compound	symmetry	case	functional	calculated max. energy gap near E$_{F}$ [eV]	calculated energy gap between occupied and unoccupied states [eV]
HfSnO$_{4}$	I-4m2, tetragonal	indium incorporated on the hafnium sublattice, 1 in every 5 substituted	WC	2.736	0.000
delafossite CuAlO$_{2}$	R-3m, rhombohedral	silver incorporated on the copper sublattice, 1 in every 16 substituted	B1WC	3.315	3.315